Compound; Case; Method; Remark; Result
amorphous Hf2Si2O5N2; reaction Hf-O + H2 → Hf-H + H-O of one molecule with one Hf-O bond, at the bond with the lowest transition state found; PBE0-D3(BJ) on r2SCAN+rVV10 geometries; "barely checked against measurements; a learned potential made the glass; probably about 0.2 eV too low, to judge by coupled cluster on molecules; the search is unsure in glasses with a metal; the attacked bond doesn't fully break; a higher saddle may lie on the way"; activation energy E_a from the lowest-energy pre-reaction state at the bond 0.93 eV
α-quartz SiO2(0001) surface with 9.7 F atoms/nm²; "etch step (*O)SiF3 + CH3F(g) → *OCH3 + SiF4(g) (CH3F breaking the last Si-O back bond; once the site has reacted with 1 HF), lateral cell size: 1.44 nm²"; HSE06-D3(BJ)//r2SCAN+rVV10 with a CCSD(T) cluster correction; "r2SCAN+rVV10 missed its lab check on barriers; a barrierless path may exist; a higher saddle may lie on the way; other bonds change too; the saddle covers only a later part of the step"; "E_a (from the adsorbed state) 3.44 eV; ΔE‡ measured from the separated reactants 3.22 eV; effective activation energy E_a,eff (largest rise from any state to any subsequent state, desorption included) 3.44 eV"